Calculated properties

| Compound | Space group | Case | Functional | Remark | Result |
|---|---|---|---|---|---|
| O3≡Si• dangling bond near the SiO<sub>2</sub>/Si<sub>0.5</sub>Ge<sub>0.5</sub>(001) interface, with the Si<sub>0.5</sub>Ge<sub>0.5</sub> pseudomorphically strained to Si | - | 3.2 Å from interface 2 on the amorphous SiO<sub>2</sub> side | HISS | one site in one model; one charge is only metastable; the same calculation in HSE06 missed its lab check | transition level above valence band of Si0.5Ge0.5 (+1/0) -0.28 eV; transition level above valence band of Si0.5Ge0.5 (0/-1) 1.35 eV |
| amorphous 4:2:3 indium-gallium-zinc oxide | - | O atom (bonded to 3 In and 1 Zn at 2.10 to 2.25 Å), defect-free, melt-quenched sample 3 | LAK on r²SCAN geometries | such values missed their lab check; a learned potential made the glass | quadrupole coupling C_Q of ¹⁷O 2.44 MHz |
| monoclinic hafnium oxide | P2<sub>1</sub>/c, No. 14 | C substituting for O, charge state +4, at the O site coordinated by 3 Hf at 2.04–2.14 Å | r²SCAN | such values missed their lab check | initial-state O 1s binding-energy shift from the perfect crystal (one atom 4.5 Å from the defect's centre) 1.05 eV |
| interstitial vanadium inside the layer in free-standing monolayer 2H-WSe2 | - | - | r²SCAN+rVV10 | the same atoms are lower as another defect; such values missed their lab check | transition level above valence band (+1/0) 0.90 eV; transition level below conduction band (+1/0) 0.81 eV; transition level relative to the vacuum level (+1/0) -4.45 eV; transition level above valence band (0/-1) 1.82 eV; transition level below conduction band (0/-1) -0.12 eV; transition level relative to the vacuum level (0/-1) -3.52 eV |
| amorphous HfO2 on amorphous SiO2 | - | Si atom (bonded to 1 H at 1.46 Å and 3 O at 1.60 to 1.64 Å; bonded to the added H; 1.0 Å into the amorphous SiO2 from the interface) at interstitial H (charge -1; 2.3 Å into the amorphous SiO2 from the interface) in a stack | HSE06 ΔSCF | atoms' shifts narrowly missed their lab check; one small model of the interface; the frozen core made Si's shifts 12% too large in test molecules | core-level Si 2p binding-energy shift (relative to the mean line inside the amorphous SiO2 without the defect) -1.78 eV |
| nickel monosilicide (NiSi) | Pnma, No. 62 | - | r²SCAN | not checked against measurements | bulk ballistic conductance per area at 300 K (along [001]) 0.502 ×10¹⁵ S/m² |
| CH3 adsorbed on hydroxylated α-Al2O3(0001), with 15.3 bridging OH per nm² | - | coverage 0.73 per nm², intact | r²SCAN+rVV10 | - | net Bader charge on the adsorbate 0.00 e; vacuum level shift on adsorption 0.01 eV; magnitude of the adsorbate's Hirshfeld spin moment 0.95 μB |
| rhombohedral BaTiO3 | R3m | C on O's site | r²SCAN with HSE06 band edges | an unsure finite-size correction; the host's gap is unsure | transition level above valence band (+6/+4) 2.29 eV; transition level below conduction band (+6/+4) 1.67 eV |